DFT results

| crystal | space group | method | mean distance from the Pb site to its first shell of neighbours [Å] |
|---|---|---|---|
| Pb$_2$CGe | No. 8 | PBEsol | 2.452 |